Computed values

1. Pd5Cu2Ge (Pbam), (001) surface: r²SCAN surface energy γ 1.54 J m⁻²
2. Ba4Sb2Te (I-42d), (001) surface: r²SCAN+rVV10 (remark: may be polar) surface energy γ 0.67 J m⁻²
3. Bi6InMg8 (R-3): r²SCAN+rVV10 formation enthalpy -0.25 eV atom⁻¹
4. VMg3O4 (Cmmm), Vac_V^{×}: r²SCAN+U total magnetic moment difference (cell with one vacancy minus perfect cell) 1 Bohr magnetons
5. Mg3HfBe2B26 (P1): r²SCAN+rVV10 atomic volume 8.3 Å³ per atom
6. Rh2SnTe (P21/c): r²SCAN+rVV10 modulus of rigidity 55 GPa, elastic modulus 146 GPa
7. Zn2CdMgSe4 (R3m): r²SCAN+rVV10 calculated band gap 1.49 eV
8. Rh2GeSi (Pmc21): r²SCAN K_0 190 GPa
9. NdNaS2 (R-3m): r²SCAN r2SCAN electronic dielectric constant 4.98
10. MoLa6O12 (R-3): r²SCAN atomic volume 16.0 Å³ per atom
11. TiAlO3 (P-1): r²SCAN+U modulus of rigidity 111 GPa, elastic modulus 286 GPa
12. HfTiNbSnB5 (P-6m2): r²SCAN energy above the lowest-energy combination of other phases 86 meV atom⁻¹, cohesive energy of the solid 6.57 eV atom⁻¹, DOS at E_F 0.25 per eV per atom
13. Zn6Pd4Rh4Te (P4mm): r²SCAN density ρ 10.25 g/cm3, energy above the lowest-energy combination of other phases 51 meV atom⁻¹, cohesive energy of the solid 3.75 eV atom⁻¹, DOS at E_F 0.27 per eV per atom
14. SnYNaO4 (Pnma): r²SCAN+rVV10 modulus of rigidity 75 GPa, elastic modulus 192 GPa
15. AlBPN (P3m1), (01-13)-oriented surface: r²SCAN surface energy γ 1.67 J m⁻²
16. Ca2Sb2O7 (Imma), interstitial H: r²SCAN, against HSE06's band edges donor ionization energy 0.06 eV, depth of the defect's deepest level from the nearer band edge 0.06 eV, ΔE_form(H_i, q = +1, E_F = E_VBM) for a H2 gas reservoir -2.01 eV
17. Be2ZnF6 (C2/c): HSE formation enthalpy -3.09 eV atom⁻¹
18. SnHfS4 (P2/c): HSE06+D3 calculated smallest direct gap 1.39 eV, density ρ 5.41 g/cm3
19. SnNiNb (F-43m): r²SCAN density ρ 8.42 g/cm3, energy above the lowest-energy combination of other phases 97 meV atom⁻¹, cohesive energy of the solid 4.97 eV atom⁻¹, DOS at E_F 1.12 per eV per atom
20. Ni2Fe3Mn3Zr4 (P63/mmc): r²SCAN density ρ 7.41 g/cm3, energy above the lowest-energy combination of other phases 57 meV atom⁻¹, cohesive energy of the solid 4.85 eV atom⁻¹, DOS at E_F 0.80 per eV per atom
21. Zr9O2N4 (P-3c1), (10-10)-oriented surface: r²SCAN surface energy γ 2.05 J m⁻²
22. HfScN2 (P4/nmm): r²SCAN density ρ 9.10 g/cm3, energy above the lowest-energy combination of other phases 43 meV atom⁻¹, cohesive energy of the solid 7.06 eV atom⁻¹, DOS at E_F 0.20 per eV per atom
23. VLaC2 (Pnma), (203)-oriented surface: r²SCAN (remark: perhaps lowered by a distortion) surface energy γ 1.31 J m⁻²
24. AlIn7P8 (F-43m): the study of doping limits (r²SCAN, against HSE06's band edges) p-type doping limit above the VBM -0.21 eV, n-type dopability limit below the conduction-band minimum (CBM) -0.67 eV
25. Ba5Nb16O25 (I4/mmm): r²SCAN weighted surface energy of the Wulff shape 0.85 J m⁻², Wulff area ratio A_{hkl}/A_total for the dominant form 59 %, degree of flatness of the equilibrium particle shape 2.91, equilibrium crystal shape (ECS) elongation 1, sphericity of the equilibrium crystal shape 0.71, formation energy of a 5 nm nanoparticle -2.540 eV atom⁻¹
26. Zn4Pt3Ni (I4/mmm), (101)-oriented surface: RPBE RPBE molecular adsorption energy of H2 -0.15 eV
27. TaCu2O4 (P-1): r²SCAN+U+rVV10 magnetization M 0.00 μ_B/atom
28. Sr2P7I (P213), (110)-oriented surface: r²SCAN (remark: perhaps lowered by a distortion) surface energy γ 0.29 J m⁻²
29. SnZn3O2F6 (P2/m), (100)-oriented surface: band alignment in G0W0 (on r²SCAN's bands) ionization energy (G0W0) 10.50 eV, electron affinity χ of the lowest-energy surface from G_0W_0 4.79 eV
30. Nb3Ir (Pm-3n), (321) surface: r²SCAN E_vac − E_F 3.86 eV
31. Zr4O11H6 (C2): DD-r²SCANH with spin-orbit coupling DD-r2SCANH minimum direct gap minus fundamental gap 0.00 eV
32. AgTe3 (Im-3m): r²SCAN+rVV10 modulus of rigidity 24 GPa, elastic modulus 64 GPa